{"formula": "ordered Sn₀.₅Ge₀.₅C", "case": "neutral vacancy on the C sublattice (next to 2 Ge and 1 Sn) in a sheet, 32-atom host supercell", "xc": "HSE06@PBE", "electron affinity [eV]": 3.69}